DFT results

With r2SCAN, we obtain for AgZn4 (space group C2/m) an electronic density of states near the Fermi level (within about 0.2 eV) of 0.263 states/eV per atom, a polarization-averaged intraband plasma energy of 8.536 eV and a ρ × λ (directional average) of 9.370 10⁻¹⁶ Ω m².
With HSE06, we obtain for tetragonal Sr2Ag intermetallic (space group I4/mmm, No. 139) (remark: doubtful) an electronic density of states near the Fermi level (within about 0.2 eV) of 0.784 states/eV per atom.
With HSE06, we obtain for orthorhombic titanium silver boride (TiAgB) (space group Cmcm, No. 63) an electronic density of states near the Fermi level (within about 0.2 eV) of 0.309 states/eV per atom.
Calculations on HfAl2Mn3 (space group P4/mmm) with PBEsol+SOC yield an electronic density of states near the Fermi level (within about 0.2 eV) of 1.038 states/eV per atom, a largest on-site spin moment of 2.760 μ_B and a maximum absolute local orbital moment of 0.032 μ_B.
Calculations on Hf2PtSe6 (space group P-3m1) (on the lattice of Hf2PtS6) with MS0 yield an electronic density of states near the Fermi level (within about 0.2 eV) of 0.114 states/eV per atom.
Calculations on trigonal copper nickel oxide (Cu2NiO2) (space group P-3m1, No. 164) with BLYP yield an electronic density of states near the Fermi level (within about 0.2 eV) of 0.499 states/eV per atom, a spin polarisation of the electronic states near the Fermi level of 66.81 % and a largest on-site spin moment of 0.753 μ_B.
Calculations on orthorhombic hafnium tantalum niobium carbide (HfTaNbC2) (space group Imm2, No. 44) (-2% equibiaxial strain in (001)) with MS-PBEl yield an electronic density of states near the Fermi level (within about 0.2 eV) of 0.274 states/eV per atom.
With HSE06, we obtain for monoclinic niobium tungsten oxide (NbWO4) (space group P2/m, No. 10) an electronic density of states near the Fermi level (within about 0.2 eV) of 0.327 states/eV per atom.
With r2SCAN, we obtain for tetragonal FeNiAl2 intermetallic (space group P4/mmm, No. 123) (cell parameters taken from FePdAl2) an electronic density of states near the Fermi level (within about 0.2 eV) of 0.491 states/eV per atom and an avg. Fermi velocity vF of 3.286 10⁵ m/s.
Calculations on C49 TiSi2 (space group Cmcm) (-2% biaxial strain in the (100) plane) with r2SCAN yield an electronic density of states near the Fermi level (within about 0.2 eV) of 0.248 states/eV per atom, an energy difference ΔE with respect to the unstrained lattice of 9.777 meV atom⁻¹ and a mean in-plane normal stress in the tension-positive convention of -5.717 GPa.
Calculations on tetragonal Au2PdSn intermetallic (space group I-4m2, No. 119) with r2SCAN yield an electronic density of states near the Fermi level (within about 0.2 eV) of 0.414 states/eV per atom, an avg. Fermi velocity vF of 7.819 10⁵ m/s, a polarization-averaged intraband plasma energy of 6.560 eV, an ab-plane unscreened plasma frequency of 6.602 eV, a free-carrier plasma energy in the c direction of 6.476 eV and a ρ × λ (directional average) of 10.31 10⁻¹⁶ Ω m².
Calculations on Zr2Co2Ag (space group Immm) with PBEsol yield an electronic density of states near the Fermi level (within about 0.2 eV) of 0.900 states/eV per atom, a spin polarisation of the electronic states near the Fermi level of -3.33 %, an arithmetic mean of the Voigt and Reuss shear moduli of 34.80 GPa, an E_Hill of 97.12 GPa, a largest on-site spin moment of 0.169 μ_B and a Poisson's ratio from the Hill-averaged bulk and shear moduli of 0.395.
With SG4, we obtain for tetragonal Al3N2As (space group I-4m2, No. 119) (cell parameters taken from Ga3N2As) an electronic density of states near the Fermi level (within about 0.2 eV) of 0.156 states/eV per atom.
Calculations on LaPdAu2 (space group R3m) with PBEsol yield an electronic density of states near the Fermi level (within about 0.2 eV) of 0.449 states/eV per atom and an avg. Fermi velocity vF of 4.988 10⁵ m/s.
Calculations on tetragonal YAg2Zn2 intermetallic (space group I4/mmm, No. 139) (-2.4% equibiaxial strain in (110)) with HSEsol yield an electronic density of states near the Fermi level (within about 0.2 eV) of 0.430 states/eV per atom, an energy difference ΔE with respect to the unstrained lattice of 12.18 meV atom⁻¹ and a mean in-plane normal stress in the tension-positive convention of -4.326 GPa.
With PBEsol, we obtain for trigonal TiPt2Se4Te2 (space group P-3m1, No. 164) an electronic density of states near the Fermi level (within about 0.2 eV) of 0.455 states/eV per atom, a spin polarisation of the electronic states near the Fermi level of 17.85 % and a largest on-site spin moment of 0.162 μ_B.
Calculations on orthorhombic Mg4YSc3Ir2 intermetallic (space group Amm2, No. 38) (-1.5% equibiaxial strain in (010)) with r2SCAN yield an electronic density of states near the Fermi level (within about 0.2 eV) of 0.462 states/eV per atom, an energy difference ΔE with respect to the unstrained lattice of 1.834 meV atom⁻¹ and a mean in-plane normal stress in the tension-positive convention of -1.078 GPa.
Calculations on tetragonal LaCu2AsP (space group I4mm, No. 107) (cell parameters taken from LaRu2AsP) with HSE12s+SOC yield an electronic density of states near the Fermi level (within about 0.2 eV) of 0.305 states/eV per atom.
With MS-PBEl, we obtain for tetragonal WCo2Al3 intermetallic (space group P4/mmm, No. 123) an electronic density of states near the Fermi level (within about 0.2 eV) of 0.534 states/eV per atom.
Calculations on half-Heusler MgPtSb (space group F-43m) (-1% biaxial strain in the (110) plane) with HSE06 yield an electronic density of states near the Fermi level (within about 0.2 eV) of 0.341 states/eV per atom, an avg. Fermi velocity vF of 9.600 10⁵ m/s, an energy difference ΔE with respect to the unstrained lattice of 2.226 meV atom⁻¹ and a mean in-plane normal stress in the tension-positive convention of -1.863 GPa.
Calculations on Ru2AlSi (space group Fm-3m) with PBEsol yield an electronic density of states near the Fermi level (within about 0.2 eV) of 0.429 states/eV per atom and an avg. Fermi velocity vF of 6.129 10⁵ m/s.
With LDA, we obtain for diamond cubic Sn (under 1 GPa) an electronic density of states near the Fermi level (within about 0.2 eV) of 0.053 states/eV per atom.
Calculations on rhombohedral La4Mg3Ga intermetallic (space group R-3m, No. 166) (under 2 GPa) with PBEsol yield an electronic density of states near the Fermi level (within about 0.2 eV) of 0.937 states/eV per atom.
Calculations on TiCu2Si (space group F-43m) with LDA yield an electronic density of states near the Fermi level (within about 0.2 eV) of 0.574 states/eV per atom and an avg. Fermi velocity vF of 3.189 10⁵ m/s.
Calculations on cubic ScPtAgIn intermetallic (space group F-43m, No. 216) with PBEsol yield an electronic density of states near the Fermi level (within about 0.2 eV) of 0.503 states/eV per atom, an avg. Fermi velocity vF of 5.728 10⁵ m/s, an arithmetic mean of the Voigt and Reuss shear moduli of 35.03 GPa, an E_Hill of 96.48 GPa, an elastic stiffness coefficient c11 of 146.9 GPa and an elastic stiffness coefficient c12 of 122.7 GPa.
With vdW-DF2, we obtain for Au2ZnGeTe4 (space group I-42m) an electronic density of states near the Fermi level (within about 0.2 eV) of 0.485 states/eV per atom.
Calculations on tetragonal barium nickel rhodium germanide (BaNiRhGe2) (space group I-4m2, No. 119) with PBEsol yield an electronic density of states near the Fermi level (within about 0.2 eV) of 0.639 states/eV per atom, an arithmetic mean of the Voigt and Reuss shear moduli of 28.90 GPa, an E_Hill of 76.01 GPa, an elastic stiffness coefficient c11 of 110.8 GPa, an elastic stiffness coefficient c12 of 46.52 GPa and an elastic stiffness coefficient c13 of 60.67 GPa.
With LDA, we obtain for rhombohedral V2SSeTe2 (space group R3m, No. 160) (cell parameters taken from Zr2SSeTe2) an electronic density of states near the Fermi level (within about 0.2 eV) of 0.576 states/eV per atom, a spin polarisation of the electronic states near the Fermi level of 78.41 % and a largest on-site spin moment of 1.367 μ_B.
Calculations on SnSTe (space group P-6m2) with v2-sregTM yield an electronic density of states near the Fermi level (within about 0.2 eV) of 0.627 states/eV per atom.
Calculations on CaRu2P2 (space group I4/mmm) with PBEsol yield an electronic density of states near the Fermi level (within about 0.2 eV) of 0.283 states/eV per atom.
Calculations on tetragonal Nb4Mo intermetallic (space group I4/m, No. 87) (+0.5% equibiaxial strain in (001)) with HSEsol yield an electronic density of states near the Fermi level (within about 0.2 eV) of 0.906 states/eV per atom.
With r2SCAN, we obtain for tetragonal TiNb2Mn3 intermetallic (space group P4/mmm, No. 123) (under uniaxial strain of -1% in the [100] direction) an electronic density of states near the Fermi level (within about 0.2 eV) of 0.529 states/eV per atom, a spin polarisation of the electronic states near the Fermi level of -46.72 %, a largest on-site spin moment of 0.479 μ_B, an energy difference ΔE with respect to the unstrained lattice of 1.601 meV atom⁻¹ and an axial stress under uniaxial loading (tensile positive) of -3.626 GPa.